Simulation summary

Q: What does r2SCAN ΔSCF on r2SCAN+rVV10 geometries give for a surface Co atom (bonded to H and 9 Co; level with the adsorbate-free surface's top heavy atom; one of 2 alike) beside reacted trisilylamine (split into H8NSi3 (on Co) and H (on Co)) on bare Co(0001) (coverage 1.19 per nm²) (remark: its lab check passed, but had no case like this; other products may be lower; about the mean of a spin-split line)?
A: The Co 2p3/2 chemical shift referenced to the substrate's own Co 2p3/2 line is -0.07 eV, the Co 2p3/2 core-level shift excluding final-state screening, relative to the same line of the substrate is -0.05 eV and the core-hole screening contribution to the Co 2p3/2 BE shift relative to the substrate signal is -0.02 eV.

Q: What does PBEsol ΔSCF on r2SCAN+rVV10 geometries give for a Co atom (bonded to 3 C and N, and to Si of the surface) of intact adsorbed Co(CO)3(NO) on CoSi₂(111) without adsorbates, its outer trilayer consisting of one Co plane between two Si planes (adsorbed at a surface density of 0.91 × 10¹⁴ per cm²) (remark: its lab check passed, but had no case like this; at best metastable, as a reacted form is lower; less sure for a transition metal in a compound)?
A: The Co 2p3/2 chemical shift referenced to the substrate's own Co 2p3/2 line is 1.25 eV.